First-principles data

Compound, Space group, Case, Method, Remark, Result
3R-tungsten disulfide, -, "two-dimensional crystal, 1 layer", rev-vdW-DF2, -, cleavage energy Ecl 0.37 J/m²
magnesium zinc telluride MgZn2Te3, C2221, "(110) facet, 5.9 Å film", PBEsol+U, doubtful: it includes the strain energy of another functional's geometry, surface energy σ 0.33 J/m²
V2Ga, Fmmm, -, MS1, -, computed Eg 0.00 eV
AgIn2PSe2, I-4m2, "(100) facet, 4.2 Å film", DFT (r2SCAN), -, electron affinity (EA) 4.12 eV
Sr2MgAu3Ga4, P-4m2, "neutral Mg interstitial, 30-atom cell", HISS, -, electronic density of states near the Fermi level (within about 0.4 eV) 0.374 states/eV per atom
Ga6Al2P4SbAs3, Cm, -, PBEsol+D3(BJ), doubtful: it includes the strain energy of another functional's geometry, mixing energy relative to Ga3AlP2Sb2 and Ga3AlP2As2 in the Pm structure 9.527 meV atom⁻¹
intermetallic Mo5Ir4Ni, P4/mmm, "(110) facet, 7.7 Å film", DFT (r2SCAN), -, electronic density of states near the Fermi level (within about 0.2 eV) 0.875 states/eV per atom
Ga4GeSb2Te, I-42m, "(100) surface, 15.1 Å film", hybrid DFT (HSE06), -, surface energy σ 0.79 J/m²
Cr2AlInSe6, Cm, -, r²SCAN+rVV10, -, E_form -0.80 eV/atom
gallium tantalate, C2/m, "(100) facet, 6.0 Å film", hybrid DFT (HSE06), -, computed lowest direct band-gap energy E_dir 3.269 eV
intermetallic Hf2MnPd9, P4/mmm, -, PBEsol+DMFT, -, largest long-lived d-shell local moment in the paramagnetic state 4.150 μ_B; largest instantaneous d-electron local moment 4.221 μ_B
Cu3Au-type Ni3In, -, "Sc-for-Ni substitution, 1 in 24", TM, doubtful: it includes the strain energy of another functional's geometry, substitution energy -0.53 eV